DFT results

Task: estimate the r²SCAN+rVV10 result for SrN (C2/m).
Answer: compression modulus 44 GPa

Q: What does hybrid DFT (HSE06) give for TaFeBa$_2$O$_6$ (Fm-3m)?
A: The volume is 13.3 Å³ per atom.

Q: What does DFT (r2SCAN) give for GdLiSiO$_4$ (P4$_1$22) (remark: the magnetic order is undecided)?
A: The highest magnetic moment on any atom is 6.82 μB, the magnetization is 0.00 T and the energy of the lowest non-ferromagnetic order relative to the ferromagnetic state is -1 meV per magnetic atom.

Task: estimate the HSEsol result for Cu$_7$BiK$_{40}$O$_{16}$Se$_8$ (Imm2).
Answer: calculated bandgap 1.43 eV

Task: estimate the r²SCAN+U+rVV10 result for V$_2$NiF$_{12}$ (R-3).
Answer: modulus of rigidity 18 GPa and Young's modulus E 44 GPa

Task: estimate the r²SCAN+U result for W$_2$Al$_2$Cu$_3$O$_{12}$ (Pn-3).
Answer: highest magnetic moment on any atom 0.69 μB, magnetization 0.00 T and energy of the lowest non-ferromagnetic order relative to the ferromagnetic state -1 meV per magnetic atom

Task: estimate the r²SCANh result for Ga$_{20}$Y$_{11}$SbO$_{48}$ (F222).
Answer: volume 11.5 Å³ per atom

Task: estimate the hybrid DFT (HSE06) result for Ca$_2$As$_2$O$_5$ (Pnma).
Answer: calculated minimum direct band gap 3.93 eV and calculated E$_g$ (with SOC) 3.91 eV